| compound | space group | theory | result |
|---|---|---|---|
| Mg$_{3}$GaN | Pm-3m, No. 221 | DFT (r2SCAN) | shear elastic modulus 59.3 GPa; Young's modulus (Y) 143 GPa; Poisson's ratio 0.21; mass per unit volume 3.37 g/cm3; bulk modulus −V(∂P/∂V) 81.0 GPa; elastic anisotropy index Aᵁ 0.25 |
| La$_{2}$CF$_{2}$ | P-3m1, No. 164 | r2SCAN shifted to the HSE06 gap | long-wavelength refractive index 2.57; clamped-ion dielectric permittivity ε(∞) 6.61; refractive index n (λ = 589 nm) 2.97; optical anisotropy Δn in the long-wavelength limit 0.153; optical birefringence at 589 nm 0.241; direct-transition absorption onset at α = 1 × 10⁴ cm⁻¹ 1.62 eV |
| Ta$_{6}$CoGa$_{2}$ | P-62m, No. 189 | DFT (r2SCAN) | distance between the nearest tantalum and cobalt atoms 2.46 Å; distance between the nearest tantalum and gallium atoms 2.72 Å |
| Li$_{2}$SrPaF$_{8}$ | I-4, No. 82 | r2SCAN shifted to the HSE06 gap | direct-transition absorption onset at α = 1 × 10⁴ cm⁻¹ 4.02 eV; calculated optical absorption onset relative to E$_{g}$ 0.65 eV; direct-transition absorption onset at α = 10 × 10⁴ cm⁻¹ 6.05 eV; direct contribution to the absorption coefficient at 589 nm 0.00 per μm; theoretical maximum power conversion efficiency of a 0.5 μm thick solar cell from direct absorption 0.2 % |